Simulation summary

At the r2SCAN+rVV10 level, BaAgBi3 intermetallic (Pmn21, orthorhombic) shows a Bi 6p orbital occupancy per atom of 3.6 and an occupied Bi 6p band center relative to the Fermi level of -2.43 eV. According to r2SCAN, BiGaCr2S6 (P21/m) has an absolute value of the nuclear quadrupole coupling constant of gallium of 18.2 MHz and a highest-frequency Ga NQR line of 10.1 MHz. At the HSE06 level, the bismuth chromium protactinium oxide BiCrPaO5 (C2/c, monoclinic) shows a calculated E_gap of 0.9 eV. At the r2SCAN level, Ca2 Ge3 Ni4 Si1 (P-4m2, tetragonal) shows an ε2 at 3 eV excluding the intraband (Drude) term of 6.8 and an ε2 at 5 eV excluding the intraband (Drude) term of 8.6. According to r2SCAN, Zr2CuAu intermetallic (Pmma, orthorhombic) has a reflectance at a wavelength of 450 nm of 60 %, a reflectance at a wavelength of 550 nm of 57 %, a reflectance at a wavelength of 633 nm of 52 % and a reflectance at a wavelength of 650 nm of 51 %. According to r2SCAN, Y4MgAu intermetallic (F-43m, cubic) has an E_form of -0.4 eV/atom. At the r2SCAN level, MgMnVS4 (Imm2) shows an average volume per atom of 19 Å³ per atom. According to r2SCAN, M'-YTaO4 (P2/c) has a calculated dE_g^dir/d ln V of -1.48 eV and a bulk modulus −V(∂P/∂V) of 150 GPa. At the r2SCAN level, Al3 Cs1 O21 Se8 (P-62c, hexagonal) shows a B/G ratio of 1.52, a longitudinal sound velocity of 4.32 km s⁻¹, a S-wave velocity VS of 2.56 km s⁻¹, an average acoustic velocity of 2.83 km s⁻¹, a Debye temperature (ΘD) of 342 K and a minimum lattice thermal conductivity κ_min of 0.86 W m-1 K-1. According to r2SCAN, Y5MgZn6 (Immm) has an ε2 at 0.5 eV excluding the intraband (Drude) term of 80, an ε2 at 0.75 eV excluding the intraband (Drude) term of 38, an ε2 at 1 eV excluding the intraband (Drude) term of 21, an ε2 at 1.25 eV excluding the intraband (Drude) term of 17, an ε2 at 1.5 eV excluding the intraband (Drude) term of 16 and an ε2 at 2 eV excluding the intraband (Drude) term of 18. According to r2SCAN+rVV10, vanadyl phosphate (VO(PO4)) (P4/nmm, tetragonal) has an energy spacing of the two uppermost valence bands of 0.83 eV. At the r2SCAN+rVV10 level, Cs2CaCdCl6 (Fm-3m) shows an E_form of -2.3 eV/atom.